{"formula": "Ir(111), with a quarter layer of O in fcc hollows (2×2)", "case": "Ti atom (bonded to 4 F, and to O of the surface) of intact adsorbed TiF4, coverage 0.98 per nm²", "xc": "r²SCAN ΔSCF on r²SCAN+rVV10 geometries", "remark": "not checked against measurements; partly dissociated, with a bond stretched by over 18%; a bond of the surface opens; less sure for a transition metal in a compound", "shift in Ti 2p3/2 core ionisation energy (binding energy plus adsorbate-free surface work function) relative to titanium attached to 4 F in TiF₄ gas [eV]": -5.39, "titanium 2p3/2 chemical shift (initial-state part, relative to titanium bonded to 4 F in TiF₄ vapour, after adding the work function of the surface without adsorbates) [eV]": -1.38, "final-state (FS) term of the Ti 2p3/2 CLS (ref. Ti bound to 4 F in TiF₄ gas, adsorbate-free surface WF added) [eV]": -4.01}
{"formula": "interstitial F hopping along the Σ3 (112)[11̄0] symmetric tilt grain boundary in RuAl with the CsCl structure", "xc": "GGA-PBEsol", "remark": "not checked against measurements", "E_m along [11̄0] [eV]": 0.83, "E_m along [111̄] [eV]": 1.25, "excess migration barrier over bulk for the easiest direction [eV]": 0.71, "migration barrier in the easiest direction minus the bulk's, plus the segregation energy [eV]": -0.58}
{"formula": "Nb", "sg": "Im-3m", "case": "Pd on Nb's site at the 1/2⟨111⟩ edge dislocation, Burgers vector 1/2⟨111⟩, line along ⟨112⟩, glide plane (110), one defect per 8.0 Å of line", "xc": "GGA-PBEsol", "Pd nearest-neighbour distance in bulk [angstrom]": 2.83, "Löwdin partial charge of Pd in bulk material [e]": 0.33}
{"formula": "single rhodium atom on the (111) face of palladium", "xc": "GGA-PBEsol", "remark": "the same calculation in r2SCAN+rVV10 missed its lab check on barriers", "lowest hopping diffusion barrier [eV]": 0.100}
{"formula": "H₂Se/C54-TiSi₂(001) adsorption system with a bare substrate", "case": "adsorbed as the whole molecule, 0.64 per square nanometre", "xc": "RPBE", "remark": "the thin slab distorts; the surface is metastable, as it has a lower form; at best metastable, as a reacted form is lower in r2SCAN+rVV10", "shortest interfacial Se-Ti bond, adsorbate Se to substrate Ti [angstrom]": 2.80}
{"formula": "GeCl₃CH₂CH₃ + Zn(C₂H₅)₂ → GeCl₂(CH₂CH₃)₂ + Zn(C₂H₅)Cl (gas-phase ligand exchange)", "xc": "ωB97X-D3(BJ)", "Ge–Cl bond distance (reacting bond, first reactant) [angstrom]": 2.13, "Mayer bond order of the reacting Ge-Cl bond in the first reactant": 1.07, "first reactant's Hirshfeld charge on germanium [e]": 0.42, "d(Zn–C) of the reacting bond in the second reactant [angstrom]": 1.96, "BO_Mayer(Zn–C) of the reacting bond in reactant 2": 0.97, "Zn Hirshfeld charge (reactant 2) [e]": 0.48}
{"formula": "model structure 3 for the SiO₂-on-Si(001) system", "case": "O atom (bonded to 2 Si at 1.62 to 1.65 Å with an angle of 134°; 3.0 Å from the defect's centre; 1.3 Å into the amorphous SiO2 from the interface) at a Si dangling bond (backed by three Si, a centre of the Pb family) with B in place of the Si (charge 0; 1.2 Å into the Si from the interface) in a stack", "xc": "r²SCAN ΔSCF on HSE06 geometries", "remark": "atoms' shifts narrowly missed their lab check; one small model of the interface", "O 1s core-level shift with respect to the mean binding energy in the interior of a-SiO₂ without the defect [eV]": -0.84}
{"formula": "vacant O site in amorphous In–Ga oxide (In:Ga = 1:2)", "case": "sample #4, 180 atoms", "xc": "r²SCAN + transition-state theory", "remark": "a learned potential made the glass; not checked against measurements; corrected for the glass's own relaxation", "log10 of the diffusion pre-exponential factor D_0 in cm²/s, charge state +2, 100 to 400 °C": -2.0}
{"formula": "bare hexagonal La2O3(0001)", "case": "Hf atom (bonded to 3 N and 5 C, and to O of the surface) of intact adsorbed HfCp(NMe2)3, coverage 0.83 per nm²", "xc": "r²SCAN ΔSCF on r²SCAN+rVV10 geometries", "remark": "its lab check passed, but had no case like this; its calibration, in a metal, may not carry over; a little less sure, as it converged slowly; less sure for a transition metal in a compound", "Hf 4f7/2 binding energy (referenced to the vacuum level of the adsorbate-free surface, calibrated to one measured line) [eV]": 20.49}
{"formula": "SnS-type Janus monolayer SiGeSe₂ having Si–Se atoms on the top face and Ge–Se atoms on the bottom face", "case": "energy-minimized from a polar starting model", "xc": "r²SCAN+rVV10", "remark": "not checked against measurements; another form is lower than the polar one", "VBM relative to the vacuum level above, at 0.76 of the Γ–X line measured from Γ [eV]": -5.417, "CB edge position (0.77 of the way from the zone centre to Y) vs. top vacuum level [eV]": -3.878}
{"formula": "(101) surface of α-cristobalite SiO₂ with a single-silanol density of 4.9 nm⁻²", "case": "N atom (in C7H12HfNS; bonded to 2 C and Hf) of the adsorbed product of the step O-Hf(C5H5)(NMe2)2* + H2S → O-Hf(C5H5)(NMe2)(SH)* + HNMe2 (earlier: HfCp(NMe2)3 binds at O-H and loses NMe2 as HNMe2), areal coverage of 0.61 per square nanometer", "xc": "HSE06 ΔSCF on r²SCAN+rVV10 geometries", "remark": "not checked against measurements; the product may have lower forms", "N 1s core-level shift (CLS) vs. N bonded to 2 C and Hf in gas-phase CpHf(NMe2)3, averaged over 3 such atoms [eV]": 0.59}
{"formula": "CH3Br adsorbed on Al-terminated D023-ZrAl3(110)", "xc": "rev-vdW-DF2", "change in zero-point vibrational energy (ZPVE) upon adsorption [eV]": 0.01, "Bader charge on the adsorbate (net) [e]": -0.06, "Δφ on adsorption at 1.47 nm² per adsorbate [eV]": -0.40, "highest unscaled harmonic adsorbate frequency ω_max [cm-1]": 3108}
{"formula": "wurtzite AlN", "case": "Zn-Ca pair (Zn_Al–Ca_Al), charge -1, spin 1/2, about Cs symmetry, nucleus: Zn with 4 N at 1.99 to 2.03 Å, part of the defect, 2.03 Å from the atom with the most spin", "xc": "r²SCAN on HSE06 geometries", "remark": "the isotropic part lacks core polarization", "⁶⁷Zn isotropic hyperfine interaction A_iso [MHz]": -22.9, "axial hyperfine parameter b(⁶⁷Zn) (where A∥ = a + 2b) [MHz]": 3.45}
{"formula": "aqueous conversion of [Co(SO4)(OH)(H2O)4] (octahedral, singlet, ligand bound by 1 sulfuryl O) to [Co(SO4)(OH)(H2O)3] (octahedral, singlet, ligand bound by 2 sulfuryl O)", "case": "balanced by liquid water; ligand, in any protonation state: sulfate", "xc": "ωB97M-V/SMD//B3LYP-D4 with no outer waters", "remark": "not checked against measurements", "ΔG⦵ at 25 °C [kJ/mol]": 5.2}
{"formula": "(Mg, Sn) co-doped layered hexagonal GaN with 25% Mg and 25% Sn on the cation sites, layers held flat", "case": "relaxed lattice parameters and positions (zero stress), one Ga₂₄Mg₁₂Sn₁₂N₄₈ SQS, no configurational averaging", "xc": "r²SCAN+rVV10", "average effective coordination number of Ga": 3.7, "average bond length of Ga [angstrom]": 1.976, "average effective coordination number of Mg": 4.3, "average bond length of Mg [angstrom]": 2.117, "average effective coordination number of Sn": 4.5, "average bond length of Sn [angstrom]": 2.100}
{"formula": "hexagonal GaN", "case": "Re replacing Ga (Re_Ga), charge 0, atom: Ga with 4 N at 1.95 to 1.99 Å, 5.0 Å from the defect", "xc": "r²SCAN ΔSCF", "remark": "such values missed their lab check, which had only other elements", "Ga 2p core-level shift relative to the perfect crystal [eV]": 0.12, "initial-state component of the gallium 2p XPS chemical shift, referenced to the defect-free host [eV]": 0.14, "core-hole screening component of the gallium 2p XPS chemical shift vs. the defect-free crystal [eV]": -0.02}